bare Cu(111), reaction HfCl4 → HfCl3* + Cl* at a full inhibitor layer of (dimethylamino)dimethyl(octyl)silane (bound by SiMe2(nOct)(NMe2) → SiC12H28N* + ½ H2; 1.3 per nm²), less one molecule per cell,, 1.48 nm² cell; r²SCAN+rVV10; reacting Hf–Cl bond distance at the saddle point: 3.22 Å; reacting Cl–Cu bond distance at the saddle point: 2.38 Å
bare Ru(0001), reaction HfCpCl3 → Hf(C5H5)Cl2* + Cl* (HfCpCl3 = trichloro(cyclopentadienyl)hafnium) at a full inhibitor layer of (dimethylamino)trimethylsilane (bound by SiMe3(NMe2) → SiC5H14N* + ½ H2; 1.9 per nm²), less one molecule per cell,, 1.57 nm² cell; r²SCAN+rVV10 (remark: an unconfirmed saddle); reacting Hf–Cl bond distance at the saddle point: 3.16 Å; reacting Hf–Ru bond distance at the saddle point: 2.63 Å; reacting Cl–Ru bond distance at the saddle point: 2.47 Å
bare tungsten(110), reaction HfCl4 → HfCl3* + Cl* at a full inhibitor layer of hexafluoroacetylacetone (enol) (bound by Hhfac → C5HO2F6* + ½ H2; 2.0 per nm²), 1.48 nm² supercell; r²SCAN+rVV10 (remark: an unconfirmed saddle); reacting Hf–Cl bond distance at the saddle point: 3.32 Å; reacting Cl–W bond distance at the saddle point: 2.55 Å
bare cobalt(0001), reaction HfCl4 → HfCl3* + Cl* at a full inhibitor layer of ethanol (bound by EtOH → C2H5O* + ½ H2; 5.4 per nm²), less one molecule per cell,, 1.47 nm² supercell; r²SCAN+rVV10 (remark: the inhibitors move aside, over an unknown barrier; the reference layer relaxed to a lower form); reacting Hf–Cl bond distance at the saddle point: 3.42 Å; reacting Hf–Co bond distance at the saddle point: 2.82 Å; reacting Cl–Co bond distance at the saddle point: 2.26 Å
bare platinum(111), reaction HfCl4 → HfCl3* + Cl* at a full inhibitor layer of (dimethylamino)trimethylsilane (bound by SiMe3(NMe2) → SiC5H14N* + ½ H2; 1.8 per nm²), less one molecule per cell,, 1.67 nm² supercell; r²SCAN+rVV10 (remark: an unconfirmed saddle); reacting Hf–Cl bond distance at the saddle point: 3.70 Å; reacting Hf–Pt bond distance at the saddle point: 3.99 Å; reacting Cl–Pt bond distance at the saddle point: 2.33 Å
clean (100)-oriented TiN surface, reaction HfCl4 → HfCl3* + Cl* at a full inhibitor layer of acetylacetone (enol) (bound by Hacac → C5H7O2* + ½ H2; 3.4 per nm²), less one molecule per cell,, 1.78 nm² supercell; r²SCAN+rVV10; reacting Hf–Cl bond distance at the saddle point: 2.83 Å; reacting Hf–N bond distance at the saddle point: 2.34 Å; reacting Cl–Ti bond distance at the saddle point: 3.94 Å
bare Mo(110), reaction HfCl4 → HfCl3* + Cl* at a full inhibitor layer of pyridine (bound by pyridine → C5H4N* + ½ H2; 4.6 per nm²), less one molecule per cell,, 1.54 nm² cell; r²SCAN+rVV10 (remark: an unconfirmed saddle; the inhibitors move aside, over an unknown barrier); reacting Hf–Cl bond distance at the saddle point: 3.57 Å; reacting Cl–Mo bond distance at the saddle point: 2.61 Å